Computed values

Substitutional tungsten in C (Fd-3m, cubic) (charge -1, spin 1/2, about D2d symmetry, nucleus: W with 12 C at 1.86 to 2.60 Å, part of the defect and with the most spin) was studied in r2SCAN on HSE06 geometries (remark: transition-metal guests' couplings missed their lab check; the orbital term is left out, and may be large; the isotropic part lacks core polarization; in a test radical the isotropic part was over 25% off the all-electron value), where its b(¹⁸³W) (hyperfine tensor with A∥ = a + 2b) equals 16.9 MHz.
Within HSE06, substitutional titanium on the hafnium site neighboring substitutional silicon on the hafnium site in ferroelectric orthorhombic HfO2 (charge -3, spin 3/2, about C1 symmetry, nucleus: Ti with 7 O at 2.19 to 2.40 Å, part of the defect and with the most spin) (remark: transition-metal guests' couplings missed their lab check; a state with opposed spins is lower; the ground state is unsure; the electron may be partly the host's own; the orbital term is left out, and may be large) is found to have an axial component of the ⁴⁷Ti hyperfine tensor, (A∥ − a_iso)/2 of -1.60 MHz.